First-principles data

| crystal | space group | case | method | work function [eV] |
|---|---|---|---|---|
| Ti4NbRu5 | P4/m | (101) surface, 11.2 Å film | GGA-PBEsol | 3.83 |